DFT results

At the finite-field PBEsol level, those unreacted O-H bonds that were held in place (6 per cell) around the step O-H* + SiMe3(NMe2) → O-SiMe3* + HNMe2 on amorphous InGaZnO4 surface model (OH coverage = 6.9 nm⁻²) (1.2 nm² cell) (remark: not checked against measurements; one small patch, and a learned potential made the glass; the product may have lower forms; each bond is taken as a local mode) shows a total stretching-mode intensity I_IR after the reaction step (surface-normal field) of 91 km/mol.
At the finite-field PBEsol level, those unreacted Ge-H bonds that were held in place (2 per cell) around the step Si-H* + Hf(NEtMe)4 → Si-Hf(NEtMe)3* + HNEtMe on H-terminated Si0.5Ge0.5(100)-(2×1) (one H per dimer atom) (1.2 nm² cell) (remark: not checked against measurements; one random arrangement of the alloy; each bond is taken as a local mode) shows a summed IR stretch intensity (before the step, E ⊥ surface) of 53 km/mol.
According to finite-field PBEsol, those unreacted Si-H bonds that were held in place (4 per cell) around the step Si-H* + RuCp2 → Si-Ru(C5H5)* + CpH on Si(100)-(2×1), with one H on each dimer atom (1.2 nm² cell) (remark: not checked against measurements; the product may have lower forms; each bond is taken as a local mode) has a total stretching-mode intensity I_IR after the reaction step (surface-normal field) of 36 km/mol.
According to finite-field PBEsol, those unreacted O-H bonds that were held in place (6 per cell) around the step O-H* + MoO2Cl2 → O-MoO2Cl* + HCl on hydroxylated MgO(111) with 13.1 bridging OH groups per nm² (0.9 nm² cell) (remark: not checked against measurements; the product may have lower forms; each bond is taken as a local mode) has a total stretching-mode intensity I_IR after the reaction step (surface-normal field) of 49 km/mol.
According to finite-field PBEsol, those unreacted O-H bonds that were held in place (4 per cell) around the step O-H* + MoO2Cl2 → O-MoO2Cl* + HCl on In2O3(111) (bixbyite, hydroxylated, 3.4 bridging OH/nm²) (1.8 nm² cell) (remark: not checked against measurements; noisy force constants; each bond is taken as a local mode) has a summed IR stretch intensity (before the step, E ⊥ surface) of 63 km/mol.
At the finite-field PBEsol level, those unreacted Si-H bonds that were held in place (14 per cell) around the step H* + H* → H2(g) (with both atoms from the first of two neighbouring top atoms that aren't dimerised (SiH-H and SiH-H); each site atom also has an outer H) on H-covered Ge(001)-2×1, with its top layer of Si (2.6 nm² cell) (remark: not checked against measurements; each bond is taken as a local mode) shows a summed IR stretch intensity (before the step, E ⊥ surface) of 212 km/mol.
At the finite-field PBEsol level, those unreacted O-H bonds that were held in place (4 per cell) around the step Hf-O-H* + SiH(NMe2)3 → Hf-O-SiH(NMe2)2* + HNMe2 (earlier: HfCl4 binds at O-H and loses Cl as HCl, then H2O replaces the grafted group's Cl with OH, releasing HCl (three times)) on hydroxylated α-cristobalite SiO2(101) (single silanols, 4.9 OH/nm²) (1.6 nm² cell) (remark: not checked against measurements; the product may have lower forms; each bond is taken as a local mode) shows a total stretching-mode intensity I_IR after the reaction step (surface-normal field) of 31 km/mol.